{"formula": "Ta9Te8", "sg": "P1", "xc": "r2SCAN", "bandgap calculated with spin–orbit coupling (SOC) [eV]": 0.00}
{"formula": "C₉H₁₂Cl₂N₄", "sg": "P-1", "xc": "r2SCAN+rVV10 shifted to the HSE06 gap", "direct absorption edge (α = 1 μm⁻¹) [eV]": 4.78, "calculated absorption onset relative to the band gap [eV]": 0.13, "direct absorption edge (α = 10 μm⁻¹) [eV]": 5.25, "direct optical absorption coefficient α at λ = 589 nm [per μm]": 0.00, "ideal solar cell efficiency η (thickness L = 0.5 μm, direct absorption) [%]": 0.0}
{"formula": "Na3Sr(CO3)(PO4)", "sg": "P21", "xc": "r2SCAN", "hole eff. mass (20° from bc-plane normal) [m₀]": 3.1, "effective hole mass 10° away from the [10−1] direction [m₀]": 5.2, "mh* (∥ b) [m₀]": 28}
{"formula": "Li6Ge2O7", "sg": "P21/c", "xc": "r2SCAN + SOC", "r2SCAN band gap with spin-orbit coupling [eV]": 4.74}
{"formula": "K₂MnSe₂", "sg": "Ibam", "xc": "r2SCAN+rVV10", "stiffness matrix element C11 [GPa]": 36.4, "stiffness matrix element C12 [GPa]": 21.6, "stiffness matrix element C13 [GPa]": 17.3, "stiffness matrix element C22 [GPa]": 46.8, "stiffness matrix element C23 [GPa]": 10.1, "stiffness matrix element C33 [GPa]": 53.9}
{"formula": "YAs₂O₄Cl", "sg": "P42₁2", "xc": "r2SCAN", "CBM effective mass [m₀]": 1.60}
{"formula": "V2CrMn", "sg": "P4/mmm", "xc": "r2SCAN", "product of resistivity and electron mean free path along the least favourable axis [×10⁻¹⁶ Ω m²]": 10.3, "transport spin polarization [%]": -39}
{"formula": "Ca₆Bi₂NS", "sg": "Fm-3m", "xc": "r2SCAN+rVV10", "CIE L*": 60, "a* (CIELAB colour)": -2, "CIELAB b*": -14, "colour coordinate C* (CIELAB)": 14}
{"formula": "C₈H₁₂CdCl₂N₆O₆", "sg": "P-1", "xc": "r2SCAN+rVV10 shifted to the HSE06 gap", "refractive index for 589 nm light polarised at an angle of 31° to the a-axis": 1.58, "index of refraction at 30° to the b-axis for a wavelength of 589 nm": 1.78, "n at 589 nm along the indicatrix axis 32° from the crystallographic c axis": 1.92}
{"formula": "ScWIr₆", "sg": "P4/mmm", "xc": "r2SCAN", "average net Bader charge per Sc atom [e]": 1.64, "average net Bader charge per W atom [e]": 1.39, "average net Bader charge per Ir atom [e]": -0.51}
{"formula": "Ba₈RhPd₅", "sg": "I-4", "xc": "r2SCAN", "average Bader volume per Ba atom [Å^3]": 29.5, "average Bader volume per Rh atom [Å^3]": 37.8, "average Bader volume per Pd atom [Å^3]": 37.9}
{"formula": "La₂Rh₃Ge₅", "sg": "Ibam", "xc": "r2SCAN", "La 5d partial density of states at the Fermi level per eV per La atom": 0.48, "La 4f partial density of states at the Fermi level per eV per La atom": 0.077, "Rh 4d partial density of states at the Fermi level per eV per Rh atom": 0.51, "Ge 4s partial density of states at the Fermi level per eV per Ge atom": 0.035, "Ge 4p partial density of states at the Fermi level per eV per Ge atom": 0.29}
{"formula": "LaHfIn₆", "sg": "P4/mmm", "xc": "r2SCAN", "spectral width of the indefinite-permittivity range [eV]": 0.00, "interband ε2 averaged over 800–2500 nm": 44}
{"formula": "Cu₅ZnGe", "sg": "C2/c", "xc": "r2SCAN", "electric field gradient (EFG) Vzz at zinc nuclei [×10²¹ V/m²]": 6.90, "Zn quadrupolar asymmetry parameter ηQ": 0.07, "Zn quadrupolar coupling magnitude [MHz]": 20.4, "frequency of the uppermost Zn NQR line [MHz]": 6.10, "electric field gradient (EFG) Vzz at germanium nuclei [×10²¹ V/m²]": 11.9, "Ge quadrupolar asymmetry parameter ηQ": 0.53}
{"formula": "Cs₂KInBi₂", "sg": "Ibam", "xc": "r2SCAN+rVV10", "mean atomic volume [Å³ per atom]": 44.1}
{"formula": "TaRh₅In₄", "sg": "P4/mmm", "xc": "r2SCAN", "stiffness matrix element C11 [GPa]": 227, "stiffness matrix element C12 [GPa]": 111, "stiffness matrix element C13 [GPa]": 154, "stiffness matrix element C33 [GPa]": 221, "stiffness matrix element C44 [GPa]": 84.7, "stiffness matrix element C66 [GPa]": 70.1}